MgCdZn3Te5 in R3m, (11-20) surface plane, 4.4 Å film by vdW-DF2 -> electron affinity 3.66 eV
ScHf2N3 in P-3m1, (10-10) surface plane, 5.5 Å film by r2SCAN+SOC -> work function 4.23 eV
CaTi2N3 in Immm, (010) surface, 6.2 Å film by DFT (LDA) (remark: doubtful: it includes the strain energy of another functional's geometry) -> surface energy per unit area 1.59 J/m^2
VMo3Ru12 in Imm2 by DFT-HSE06 -> N(E) within ~0.4 eV of EF 0.872 states/eV per atom
SrRuCuO5 in C2/c, neutral Cu vacancy, 32-atom cell, from the pure elements by PET-OMat-S (machine-learned potential) -> formation enthalpy 1.92 eV
Ir3Pt in C2/m, Ni substituting for Pt, 1 in 9 by DFT-HSE06 -> N(E) within ~0.4 eV of EF 0.814 states/eV per atom
LaScAgGa in F-43m, (110) surface, 5.1 Å film by HISS (remark: doubtful: the gap is so narrow that the bands may be crossed or inverted) -> theoretical smallest direct gap 0.231 eV
CaLaPtSi in Pm by DFT-PBEsol -> mean Ca–neighbor distance (7 nearest neighbors) 3.124 Å, mean La–neighbor distance (7 nearest neighbors) 3.144 Å
Ba2Nb5O9 in P4/mmm, K-on-Ba substitution, 1 in 4 by DFT-r2SCAN (remark: doubtful: two programs disagree under PBEsol) -> substitution energy 1.65 eV
FeRh2Al3 in P4/mmm, (110) surface, 6.2 Å film by DFT-r2SCAN -> net magnetization 0.35 μB/atom
Hf2B3 in Cmcm by HSEsol -> theoretical band gap Eg 0.00 eV
Zr2ZnN in Cmcm, (100) surface plane, 4.9 Å film by DFT-r2SCAN -> N(E) within ~0.2 eV of EF 0.904 states/eV per atom
zeta′-Au5Sn, Nb-on-Au substitution (next to 10 Au and 2 Sn), 1 in 20 by SevenNet-l3i5 (machine-learned potential) (remark: doubtful: it relaxed to a cell whose proportions differ from the given one's by over 8%) -> substitution energy 0.16 eV
TiNbMoCo in Imm2, (100) surface plane, 9.6 Å film by DFT-PBEsol -> work function 4.07 eV
BeCdSe2 in Pmc21 by SevenNet-l3i5 (machine-learned potential) -> bulk elastic modulus 55 GPa
Sr2CoCuP2 in P-6m2, (11-20) surface, 7.8 Å film by MACE-MPA-0 (machine-learned potential) -> surface energy per unit area 0.92 J/m^2
LiAg3Ru2O6 in C2/m by DFT (LDA) (remark: doubtful: the run may have ended in a false, metastable or unconverged electronic or spin state) -> net magnetization 0.08 μB/atom
Sc4Cu2ZnAl in R-3m, neutral Cu vacancy, 32-atom cell by N12 -> N(E) within ~0.4 eV of EF 0.937 states/eV per atom
GaAl5PAs5 in R3, neutral As vacancy (site 2 of 3), 24-atom cell, from the pure elements by DFT (LDA) (remark: doubtful: it includes the strain energy of another functional's geometry) -> formation enthalpy 3.83 eV
CaCo4Sn6, (001) film, about 9 Å thick (on the ordered crystal's own axes), with Pb for the outermost Sn by DFT-r2SCAN -> N(E) within ~0.2 eV of EF 0.544 states/eV per atom
SiS2 in P21/c by PBEsol+D3(BJ) -> mh* (harmonic average over directions) 1.444 mₑ
Hf4Fe in I4/m, (100) surface plane, 7.7 Å film by DFT-PBEsol -> N(E) within ~0.2 eV of EF 1.266 states/eV per atom, largest local magnetic moment (spin contribution) 0.000 μ_B
Ba5CaO6 in C2/m by rigid-ion Morse (force field) -> Voigt–Reuss–Hill shear modulus 32.42 GPa, VRH Young's modulus 82.87 GPa, highest zone-center phonon frequency of the computed cell 442.0 cm-1, ν (Hill average) 0.278, polycrystalline P-wave velocity 4.245 km/s, transverse elastic wave velocity in the polycrystal 2.354 km/s
NbW4 in C2/m, (110) surface, 12.7 Å film by optB88-vdW -> N(E) within ~0.2 eV of EF 0.664 states/eV per atom